Gd<sub>3</sub>CoSn (space group Pm-3m, #221) by GGA-PBEsol → ΔE<sub>f</sub> -0.4 eV per atom
B<sub>2</sub>CSe (space group I-42d, #122) by GGA-PBEsol → ΔE<sub>f</sub> 0.0 eV per atom
Y<sub>2</sub>CuIn (space group Fm-3m, #225) by r2SCAN meta-GGA → ΔE<sub>f</sub> -0.4 eV per atom
H<sub>6</sub>S<sub>2</sub>IBr (space group R3m, #160) by rVV10 → ΔE<sub>f</sub> -0.3 eV per atom
LaCo2Al (space group R-3m) by HSE06 hybrid DFT → ΔE<sub>f</sub> -0.3 eV per atom
SiGe<sub>2</sub>P<sub>3</sub> (space group P-1, #2) by DFT-LDA → ΔE<sub>f</sub> 0.0 eV per atom
Ti<sub>7</sub>InN<sub>2</sub> (space group Fm-3m, #225) by r²SCAN+SOC (remark: doubtful: it includes the strain energy of another functional's geometry) → ΔE<sub>f</sub> -0.9 eV per atom
Sr<sub>2</sub>SeI<sub>2</sub> (space group P-3m1, #164) by PET-OMAD-S+D3(BJ) (machine-learned potential) → ΔE<sub>f</sub> -2.1 eV per atom
MgSrRh4 (space group F-43m) by optB88-vdW (remark: doubtful: it includes the strain energy of another functional's geometry) → ΔE<sub>f</sub> -0.3 eV per atom
In<sub>2</sub>AlGa<sub>3</sub>N<sub>6</sub> (space group P1, #1) by HSE06 hybrid DFT (remark: doubtful: it includes the strain energy of another functional's geometry) → ΔE<sub>f</sub> -0.5 eV per atom
TiNbTaC3 (space group Imm2) by DFT-LDA (remark: doubtful: it includes the strain energy of another functional's geometry) → ΔE<sub>f</sub> -0.8 eV per atom
LaRhGe (space group P4/nmm, #129) by GGA-PBEsol → ΔE<sub>f</sub> -0.9 eV per atom
AgAl<sub>5</sub> (space group P4/mmm, #123) by HSE06 hybrid DFT → ΔE<sub>f</sub> 0.0 eV per atom
TiNiB (space group Cmcm, #63) by PET-OMat-S (machine-learned potential) → ΔE<sub>f</sub> -0.7 eV per atom
K<sub>3</sub>NaN<sub>4</sub>Br<sub>2</sub> (space group Cm, #8) by r2SCAN meta-GGA → ΔE<sub>f</sub> -0.9 eV per atom
Ga<sub>2</sub>GeSe (space group I-42d, #122) by GGA-PBEsol → ΔE<sub>f</sub> -0.3 eV per atom
In3Al2NAs4 (space group Imm2) by rMS-RPBEl (remark: doubtful: it includes the strain energy of another functional's geometry) → ΔE<sub>f</sub> -0.3 eV per atom
MgZn<sub>3</sub>S<sub>2</sub>Se<sub>2</sub> (space group Pm, #6) by HSE06 hybrid DFT → ΔE<sub>f</sub> -1.1 eV per atom
BaGa<sub>3</sub>Si (space group I4mm, #107) by DFT-LDA → ΔE<sub>f</sub> -0.4 eV per atom
MgZn2Cd3Se3Te3 (space group Cm) by GGA-PBEsol → ΔE<sub>f</sub> -0.5 eV per atom
Sc<sub>2</sub>GaN<sub>3</sub> (space group C2/m, #12) by RPA@r²SCAN → ΔE<sub>f</sub> -1.4 eV per atom
Cs<sub>2</sub>ZrBr<sub>6</sub> (space group P-3m1, #164) by WC (remark: doubtful: it includes the strain energy of another functional's geometry) → ΔE<sub>f</sub> -1.8 eV per atom [lab value: Cs2ZrBr6 (Fm-3m): formation enthalpy -1665 kJ/mol (298 K)]
HP3-SiS<sub>2</sub> by rev-vdW-DF2 → ΔE<sub>f</sub> -0.7 eV per atom [lab value: SiS2 (Ibam): formation enthalpy -250.6 kJ/mol (298 K)]
Ru2CuAl (space group Fm-3m) by GAM → ΔE<sub>f</sub> -0.1 eV per atom
Cd<sub>2</sub>Al<sub>2</sub>SiGeN<sub>6</sub> (space group P1, #1) by HSE06 hybrid DFT → ΔE<sub>f</sub> -0.7 eV per atom
KGaGe (space group P6<sub>3</sub>/mmc, #194) by GGA-PBEsol → ΔE<sub>f</sub> -0.2 eV per atom
NiAu2Zn (space group P4/mmm) by WC → ΔE<sub>f</sub> -0.1 eV per atom
Hf3S (space group R-3c) by r²SCAN+rVV10 (remark: doubtful: it includes the strain energy of another functional's geometry) → ΔE<sub>f</sub> -0.7 eV per atom
ZnLaLuSiO<sub>6</sub> (space group R3, #146) by GGA-PBEsol → ΔE<sub>f</sub> -2.9 eV per atom
Mo4WRu (space group P4/mmm) by r2SCAN meta-GGA → ΔE<sub>f</sub> 0.1 eV per atom
LiMg<sub>2</sub>Ir<sub>3</sub>Ni<sub>3</sub>Ga<sub>3</sub> (space group Imm2, #44) by HSE06 hybrid DFT → ΔE<sub>f</sub> -0.5 eV per atom
SrGaBS4 (space group P4/nbm) by HSE06 hybrid DFT → ΔE<sub>f</sub> -1.2 eV per atom